DFT results

At the RPBE//PBE0-D3(BJ) level, the gas-phase reaction Al(N(CH3)2)2I → AlH(N(CH3)2)I + CH3NCH2 (remark: not checked against measurements) shows a ΔH_rxn at 298 K of 119.5 kJ mol⁻¹. At the ωB97M(2)//PBE0-D3(BJ) level, the gas-phase reaction Ru(cod)(CO)3 → Ru(cod)(CO)2 + CO (cod: 1,5-cyclooctadiene) (remark: the same calculation in ωB97M-V missed its lab check) shows a ΔH_rxn at 298 K of 144.5 kJ mol⁻¹. At the rev-vdW-DF2//PBE0-D3(BJ) level, the gas-phase reaction W(C6H6)2 → W(cyclo[CCHCHCHCHCH])(C6H6) + H (remark: not checked against measurements) shows a ΔH_rxn at 298 K of 392.3 kJ mol⁻¹. At the ωB97M(2)//PBE0-D3(BJ) level, the gas-phase reaction NbHCl4 → NbCl3 + HCl (remark: not checked against measurements) shows a heat of reaction at 298 K (ΔH, negative if exothermic) of 159.4 kJ mol⁻¹. At the PBE0-D3(BJ)//ωB97X-D3(BJ) level, the gas-phase oxidative addition Rh(hfac)(CO) + NH3 → RhH(hfac)(NH2)(CO) (hfac: hexafluoroacetylacetonate) (remark: the same calculation in ωB97M-V missed its lab check on transition metals' reaction enthalpies) shows a heat of reaction ΔH at 298 K of -38.6 kJ mol⁻¹. At the r²SCAN-D4//ωB97X-D3(BJ) level, the gas-phase ligand substitution of InF₃ with SiH₃N(CH₃)₂, giving In(N(CH₃)₂)F₂ and releasing SiH₃F (remark: not checked against measurements) shows a heat of reaction ΔH at 298 K of -48.6 kJ mol⁻¹. According to PBE0-D3(BJ), the gas-phase reaction SeH(OMe) → SeH2 + HCHO (remark: not checked against measurements) has a heat of reaction at 298 K (ΔH, negative if exothermic) of -9.7 kJ mol⁻¹ and a reaction entropy at a temperature of 298 K and a pressure of 1 bar of 138 J/(mol K). At the r²SCAN-D4//PBE0-D3(BJ) level, the gas-phase reaction SiH2(NHtBu)2 + NH3 → SiH2(NH2)(NHtBu) + tBuNH2 (remark: not checked against measurements) shows a heat of reaction at 298 K (ΔH, negative if exothermic) of 1.7 kJ mol⁻¹. At the RPBE//PBE0-D3(BJ) level, the gas-phase reaction Zn(iPr-amd)(C2H5) → Zn(C2H5) + iPr-amd (iPr-amd: N,N'-diisopropylacetamidinate) (remark: not checked against measurements) shows a ΔH_rxn at 298 K of 279.3 kJ mol⁻¹. According to PBE0-D3(BJ), the gas-phase reaction SiH3(NHEt) → SiH4 + HN=CHMe (remark: not checked against measurements) has a heat of reaction at 298 K (ΔH, negative if exothermic) of 138.2 kJ mol⁻¹ and a reaction entropy at a temperature of 298 K and a pressure of 1 bar of 134 J/(mol K). At the PBE0-D3(BJ) level, the gas-phase reaction Be(OMe)2 → BeH(OMe) + HCHO (remark: not checked against measurements) shows a heat of reaction at 298 K (ΔH, negative if exothermic) of 227.7 kJ mol⁻¹ and a reaction entropy at a temperature of 298 K and a pressure of 1 bar of 113 J/(mol K). At the r²SCAN+rVV10//PBE0-D3(BJ) level, the gas-phase reaction CH2CHNH2 → CH2CNH + H2 (remark: not checked against measurements) shows a ΔH_rxn at 298 K of 126.2 kJ mol⁻¹. At the PW6B95-D3(BJ)//ωB97X-D3(BJ) level, the gas-phase oxidative addition CoCp(CO) + HCl → CoHCpCl(CO) (remark: the same calculation in ωB97M-V missed its lab check on transition metals' reaction enthalpies; a species has a lower, rearranged form) shows a heat of reaction ΔH at 298 K of -40.8 kJ mol⁻¹. At the CCSD(T)//PBE0-D3(BJ) level, the gas-phase reaction Al(CH2CHCH2)I2 → Al(CH2CHCH)I + HI (remark: not checked against measurements) shows a ΔH_rxn at 298 K of 228.2 kJ mol⁻¹. According to ωB97M(2)//PBE0-D3(BJ), the gas-phase reaction Fe(hfac)3 + H2O → Fe(OH)(hfac)2 + Hhfac (hfac: hexafluoroacetylacetonato) (remark: not checked against measurements; a ground state's spin is unsure) has a heat of reaction at 298 K (ΔH, negative if exothermic) of 75.9 kJ mol⁻¹. At the CCSD(T)//ωB97X-D3(BJ) level, the WOCl₃ + HCl abstraction channel of the gas-phase H + WOCl₄ reaction (remark: the same calculation in ωB97M-V missed its lab check on transition metals' reaction enthalpies; strong spin-orbit coupling is left out) shows a heat of reaction ΔH at 298 K of -146.9 kJ mol⁻¹. According to ωB97M(2)//PBE0-D3(BJ), the gas-phase reaction Ti(NEtMe)(OMe)3 → Ti(NHMe)(OMe)3 + C2H4 (remark: not checked against measurements) has a heat of reaction at 298 K (ΔH, negative if exothermic) of 88.4 kJ mol⁻¹. According to CCSD(T)//PBE0-D3(BJ), the gas-phase reaction Mg(OMe)2 → MgH(OMe) + HCHO (remark: not checked against measurements) has a heat of reaction at 298 K (ΔH, negative if exothermic) of 194.2 kJ mol⁻¹. At the CCSD(T)//ωB97X-D3(BJ) level, the reaction of WO₂Cl₂ with HCOOH to form WO₂(HCOO)Cl and HCl in the gas phase (remark: the same calculation in ωB97M-V missed its lab check on transition metals' reaction enthalpies) shows a heat of reaction ΔH at 298 K of 7.5 kJ mol⁻¹. According to PW6B95-D3(BJ)//ωB97X-D3(BJ), vapor-phase SiCl₂ insertion into a bond of Ga(CH₃)₃ producing Ga(SiCl₂CH₃)(CH₃)₂ has a heat of reaction ΔH at 298 K of -176.0 kJ mol⁻¹. At the PBE0-D3(BJ) level, the gas-phase reaction Co(MeCp)(cod) + NH3 → Co(NH2)(cod) + MeCpH (cod: 1,5-cyclooctadiene) (remark: not checked against measurements; a ground state's spin is unsure) shows a heat of reaction at 298 K (ΔH, negative if exothermic) of 156.2 kJ mol⁻¹ and a reaction entropy at a temperature of 298 K and a pressure of 1 bar of 83 J/(mol K). At the r²SCAN-D4//PBE0-D3(BJ) level, the gas-phase reaction SnH3(OEt) → SnH3(OH) + C2H4 (remark: not checked against measurements) shows a heat of reaction at 298 K (ΔH, negative if exothermic) of 61.4 kJ mol⁻¹. At the CCSD(T)//PBE0-D3(BJ) level, the gas-phase reaction SiH3(NEt2) + HF → SiH3F + HNEt2 (remark: not checked against measurements) shows a heat of reaction at 298 K (ΔH, negative if exothermic) of -82.9 kJ mol⁻¹. At the PBE0-D3(BJ) level, the gas-phase reaction Mo(OiPr)6 + H2O → Mo(OH)(OiPr)5 + iPrOH (remark: not checked against measurements) shows a heat of reaction at 298 K (ΔH, negative if exothermic) of 17.4 kJ mol⁻¹ and a reaction entropy at a temperature of 298 K and a pressure of 1 bar of 41 J/(mol K).